At the ωB97M-V/SMD//B3LYP-D4 with 12 explicit outer waters level, the aqueous equilibrium C2HO4⁻ ⇌ C2O4²⁻ + H⁺ (ligand, in any protonation state: oxalate) (remark: the method's mean absolute error on like measurements is 1.1 log units) shows an acid ionization constant (pK_a) at 25 °C of 4.2 and a Δ_rG⦵(25 °C) of 23.9 kJ mol⁻¹. According to PBE0-D3(BJ)/SMD//B3LYP-D4 with no outer waters and a literature proton hydration energy, the dissociation of protonated C3H7NO2 in water (C3H8NO2⁺ ⇌ C3H7NO2 + H⁺) (ligand, in any protonation state: β-alaninate) (remark: the same calculation in ωB97M-V/SMD missed its lab check; the method's mean absolute error on like measurements is 3.8 log units) has an acid ionization constant (pK_a) at 25 °C of 5.4. At the ωB97M-V/SMD//B3LYP-D4 with 12 explicit outer waters plus a DLPNO-CCSD(T) correction found without them level, the aqueous-phase reaction C5H11NO2S = C5H10NO2S⁻ + H⁺ (ligand, in any protonation state: L-methioninate) (remark: the method's mean absolute error on like measurements is 1.0 log units) shows an acid ionization constant (pK_a) at 25 °C of 9.5. According to LC-ωPBE-D3(BJ)/SMD//B3LYP-D4 with no outer waters and a literature proton hydration energy, the aqueous equilibrium [ZnF3(H2O)2]⁻ ⇌ [ZnF3(OH)]²⁻ + H2O + H⁺ (remark: the same calculation in ωB97M-V/SMD missed its lab check; the method's mean absolute error on like measurements is 4.1 log units) has an acid ionization constant (pK_a) at 25 °C of 10.7. According to ωB97M-V/SMD//B3LYP-D4 with 12 explicit outer waters, the protolytic equilibrium [MoOF(OH)2(H2O)2] ⇌ H⁺ + [MoOF(OH)3]⁻ + H2O in aqueous medium (remark: this method missed its lab check; the method's mean absolute error on like measurements is 1.6 log units) has an acid ionization constant (pK_a) at 25 °C of 7.2 and a Δ_rG⦵(25 °C) of 41.0 kJ mol⁻¹. At the PBE0-D3(BJ)/SMD//B3LYP-D4 with 12 explicit outer waters level, the aqueous-phase reaction CH3N5 = CH2N5⁻ + H⁺ (ligand, in any protonation state: 5-aminotetrazolate) (remark: the method's mean absolute error on like measurements is 1.6 log units) shows an acid ionization constant (pK_a) at 25 °C of 5.6. According to ωB97M-V/SMD//B3LYP-D4 with no outer waters and a literature proton hydration energy, the formation of neutral [Au(NH3)(OH)] and H⁺ from the [Au(NH3)(H2O)]⁺ cation in water (remark: this method missed its lab check; the method's mean absolute error on like measurements is 4.1 log units) has an acid ionization constant (pK_a) at 25 °C of 3.5 and a Δ_rG⦵(25 °C) of 19.8 kJ mol⁻¹. At the ωB97M-V/SMD//B3LYP-D4 with 12 explicit outer waters level, the reaction [MnO2(OH)2](aq) ⇌ [MnO3(OH)]⁻(aq) + H⁺(aq) (remark: this method missed its lab check; the method's mean absolute error on like measurements is 1.6 log units; a relaxation didn't converge) shows an acid ionization constant (pK_a) at 25 °C of 1.4 and a Δ_rG⦵(25 °C) of 7.9 kJ mol⁻¹. According to DLPNO-CCSD(T)/CBS//B3LYP-D4 plus ωB97M-V/SMD solvation with no outer waters and a literature proton hydration energy, the ionization equilibrium [WO2Cl(OH)2(H2O)]⁻ ⇌ H⁺ + [WO2Cl(OH)3]²⁻ in water (remark: the same calculation in ωB97M-V/SMD missed its lab check; the method's mean absolute error on like measurements is 4.4 log units) has an acid ionization constant (pK_a) at 25 °C of 12.5. At the DLPNO-CCSD(T)/CBS//B3LYP-D4 plus ωB97M-V/SMD solvation with no outer waters and a literature proton hydration energy level, the dissociation of protonated C2H3N3 in water (C2H4N3⁺ ⇌ C2H3N3 + H⁺) (ligand, in any protonation state: 1,2,3-triazole) (remark: the same calculation in ωB97M-V/SMD missed its lab check; the method's mean absolute error on like measurements is 3.2 log units) shows an acid ionization constant (pK_a) at 25 °C of -1.5. According to ωB97M-V/SMD//B3LYP-D4 with no outer waters and a literature proton hydration energy, the ionization equilibrium [BF(OH)3]⁻ ⇌ H⁺ + [BOF(OH)2]²⁻ in water (remark: this method missed its lab check; the method's mean absolute error on like measurements is 4.1 log units) has an acid ionization constant (pK_a) at 25 °C of 28.8 and a Δ_rG⦵(25 °C) of 164.4 kJ mol⁻¹. According to r2SCAN-D4/SMD//B3LYP-D4 with 12 explicit outer waters, the aqueous equilibrium [Ir(OH)5(H2O)]²⁻ ⇌ [Ir(OH)6]³⁻ + H⁺ (remark: the same calculation in ωB97M-V/SMD missed its lab check; the method's mean absolute error on like measurements is 2.6 log units) has an acid ionization constant (pK_a) at 25 °C of 12.4. At the LC-ωPBE-D3(BJ)/SMD//B3LYP-D4 with no outer waters and a literature proton hydration energy level, the aqueous equilibrium C5H9NO4 ⇌ C5H8NO4⁻ + H⁺ (ligand, in any protonation state: L-glutamate) (remark: the same calculation in ωB97M-V/SMD missed its lab check; the method's mean absolute error on like measurements is 3.8 log units) shows an acid ionization constant (pK_a) at 25 °C of 6.1. At the LC-ωPBE-D3(BJ)/SMD//B3LYP-D4 with no outer waters and a literature proton hydration energy level, the aqueous equilibrium [La(H2O)9]³⁺ ⇌ [La(OH)(H2O)7]²⁺ + H2O + H⁺ (remark: the same calculation in ωB97M-V/SMD missed its lab check; the method's mean absolute error on like measurements is 4.1 log units) shows an acid ionization constant (pK_a) at 25 °C of 12.1. According to LC-ωPBE-D3(BJ)/SMD//B3LYP-D4 with no outer waters and a literature proton hydration energy, the formation of neutral [Co(C2H4NO2)(OH)(H2O)3] and H⁺ from the [Co(C2H4NO2)(H2O)4]⁺ cation in water (ligand, in any protonation state: glycinate) (remark: the same calculation in ωB97M-V/SMD missed its lab check; the method's mean absolute error on like measurements is 4.1 log units) has an acid ionization constant (pK_a) at 25 °C of 13.0. According to ωB97M-V/SMD//B3LYP-D4 with no outer waters and a literature proton hydration energy, the aqueous equilibrium C6H20N4²⁺ ⇌ C6H19N4⁺ + H⁺ (ligand, in any protonation state: triethylenetetramine) (remark: this method missed its lab check; the method's mean absolute error on like measurements is 3.0 log units) has an acid ionization constant (pK_a) at 25 °C of 6.5 and a Δ_rG⦵(25 °C) of 37.0 kJ mol⁻¹. According to LC-ωPBE-D3(BJ)/SMD//B3LYP-D4 with no outer waters and a literature proton hydration energy, the aqueous-phase reaction C10H16N2O8 = C10H15N2O8⁻ + H⁺ (ligand, in any protonation state: ethylenediaminetetraacetate) (remark: the same calculation in ωB97M-V/SMD missed its lab check; the method's mean absolute error on like measurements is 3.8 log units) has an acid ionization constant (pK_a) at 25 °C of 4.5. At the r2SCAN-D4/SMD//B3LYP-D4 with no outer waters and a literature proton hydration energy level, the deprotonation of aqueous [Co(OH)2(H2O)4] to give [Co(OH)3(H2O)]⁻, 2 H2O and H⁺ (remark: the same calculation in ωB97M-V/SMD missed its lab check; the method's mean absolute error on like measurements is 4.0 log units) shows an acid ionization constant (pK_a) at 25 °C of 8.5. At the r2SCAN-D4/SMD//B3LYP-D4 with 12 explicit outer waters level, the reaction [SbF(OH)2(H2O)](aq) ⇌ [SbF(OH)3]⁻(aq) + H⁺(aq) (remark: the same calculation in ωB97M-V/SMD missed its lab check; the method's mean absolute error on like measurements is 2.6 log units) shows an acid ionization constant (pK_a) at 25 °C of 5.4. According to ωB97M-V/C-PCM//B3LYP-D4 with no outer waters and a literature proton hydration energy, the aqueous equilibrium [MnF3(H2O)3]⁻ ⇌ [MnF3(OH)]²⁻ + 2 H2O + H⁺ (remark: the same calculation in ωB97M-V/SMD missed its lab check) has an acid ionization constant (pK_a) at 25 °C of 12.4. At the LC-ωPBE-D3(BJ)/SMD//B3LYP-D4 with no outer waters and a literature proton hydration energy level, the formation of [Ba(NH3)(OH)(H2O)6]⁺(aq) from [Ba(NH3)(H2O)8]²⁺(aq) with release of H⁺ and H2O into solution (remark: the same calculation in ωB97M-V/SMD missed its lab check; the method's mean absolute error on like measurements is 4.1 log units) shows an acid ionization constant (pK_a) at 25 °C of 15.8. According to ωB97M-V/C-PCM//B3LYP-D4 with no outer waters and a literature proton hydration energy, the formation of neutral [SeO(OH)2] and H⁺ from the [Se(OH)3]⁺ cation in water (remark: the same calculation in ωB97M-V/SMD missed its lab check) has an acid ionization constant (pK_a) at 25 °C of -14.6. According to PBE0-D3(BJ)/SMD//B3LYP-D4 with no outer waters and a literature proton hydration energy, [Ni(NH3)3(H2O)3]²⁺(aq) ⇌ [Ni(NH3)3(OH)(H2O)2]⁺(aq) + H⁺(aq) (remark: the same calculation in ωB97M-V/SMD missed its lab check; the method's mean absolute error on like measurements is 4.1 log units) has an acid ionization constant (pK_a) at 25 °C of 14.7. According to ωB97M-V/SMD//B3LYP-D4 with 12 explicit outer waters, the formation of [Pb(OH)(H2O)4]⁺(aq) from [Pb(H2O)6]²⁺(aq) with release of H⁺ and H2O into solution (remark: this method missed its lab check; the method's mean absolute error on like measurements is 1.6 log units) has an acid ionization constant (pK_a) at 25 °C of 6.3 and a Δ_rG⦵(25 °C) of 35.8 kJ mol⁻¹. At the LC-ωPBE-D3(BJ)/SMD//B3LYP-D4 with no outer waters and a literature proton hydration energy level, the aqueous equilibrium [Ce(HO2)(H2O)6]²⁺ ⇌ [Ce(HO2)(OH)(H2O)5]⁺ + H⁺ (ligand, in any protonation state: peroxide) (remark: the same calculation in ωB97M-V/SMD missed its lab check; the method's mean absolute error on like measurements is 4.1 log units) shows an acid ionization constant (pK_a) at 25 °C of 12.7. At the r2SCAN-D4/SMD//B3LYP-D4 with 12 explicit outer waters level, [TiO(H3PO4)(H2O)4]²⁺(aq) ⇌ [TiO(H2PO4)(H2O)4]⁺(aq) + H⁺(aq) (ligand, in any protonation state: phosphate) (remark: the same calculation in ωB97M-V/SMD missed its lab check; the method's mean absolute error on like measurements is 2.6 log units) shows an acid ionization constant (pK_a) at 25 °C of -2.2. At the PBE0-D3(BJ)/SMD//B3LYP-D4 with no outer waters and a literature proton hydration energy level, the reaction [Si(C3H3O4)(OH)3](aq) ⇌ [Si(C3H2O4)(OH)3]⁻(aq) + H⁺(aq) (ligand, in any protonation state: malonate) (remark: the same calculation in ωB97M-V/SMD missed its lab check; the method's mean absolute error on like measurements is 4.1 log units) shows an acid ionization constant (pK_a) at 25 °C of 4.0. At the LC-ωPBE-D3(BJ)/SMD//B3LYP-D4 with no outer waters and a literature proton hydration energy level, [Cu(C2H7O7P2)(H2O)4]⁺ = [Cu(C2H6O7P2)(H2O)3] + H2O + H⁺ (aqueous) (ligand, in any protonation state: 1-hydroxyethane-1,1-diphosphonate) (remark: the same calculation in ωB97M-V/SMD missed its lab check; the method's mean absolute error on like measurements is 4.1 log units) shows an acid ionization constant (pK_a) at 25 °C of -4.1. At the PBE0-D3(BJ)/SMD//B3LYP-D4 with no outer waters and a literature proton hydration energy level, the ionization equilibrium [NbF5(OH)]⁻ ⇌ H⁺ + [NbOF5]²⁻ in water (remark: the same calculation in ωB97M-V/SMD missed its lab check; the method's mean absolute error on like measurements is 4.1 log units) shows an acid ionization constant (pK_a) at 25 °C of 5.6. According to PBE0-D3(BJ)/SMD//B3LYP-D4 with 12 explicit outer waters, the aqueous equilibrium [Fe(C2H7O7P2)(H2O)4]²⁺ + H2O ⇌ [Fe(C2H6O7P2)(H2O)5]⁺ + H⁺ (ligand, in any protonation state: 1-hydroxyethane-1,1-diphosphonate) (remark: the same calculation in ωB97M-V/SMD missed its lab check; the method's mean absolute error on like measurements is 2.2 log units) has an acid ionization constant (pK_a) at 25 °C of 1.8. According to DLPNO-CCSD(T)/CBS//B3LYP-D4 plus ωB97M-V/SMD solvation with no outer waters and a literature proton hydration energy, [Te(OH)3(H2O)2]⁺ = [TeO(OH)2(H2O)] + H2O + H⁺ (aqueous) (remark: the same calculation in ωB97M-V/SMD missed its lab check; the method's mean absolute error on like measurements is 4.4 log units) has an acid ionization constant (pK_a) at 25 °C of -0.8. At the r2SCAN-D4/SMD//B3LYP-D4 with 12 explicit outer waters level, the equilibrium [AsO2(HO2)2]⁻(aq) + H2O ⇌ [AsO2(HO2)2(OH)]²⁻(aq) + H⁺(aq) (ligand, in any protonation state: peroxide) (remark: the same calculation in ωB97M-V/SMD missed its lab check; the method's mean absolute error on like measurements is 2.6 log units; a structure keeps a stray imaginary mode) shows an acid ionization constant (pK_a) at 25 °C of 7.3.